LAK with a full core hole on r2SCAN geometries predicts that an O atom (neighbours Ga at 1.81 Å (which has 4 O), Zn at 1.89 Å (4 O), Zn at 1.93 Å (4 O)) in low-density a-InGaZnO4 (ρ = 4.75 g/cm³) (quenched structure 8, no defects, broadening of 1 eV, energy axis shifted so the ZnO peak matches experiment) (remark: such values missed their lab check; a learned potential made the glass) has an onset of the O K-edge absorption (where the cross-section reaches 0.25 Mb) of 532.02 eV, a centroid of the O K-edge absorption (over 528 to 548 eV) of 538.55 eV, a peak energy of the O K-edge absorption (1st of 2 peaks) of 535.2 eV and a peak energy of the O K-edge absorption (2nd of 2 peaks) of 537.9 eV.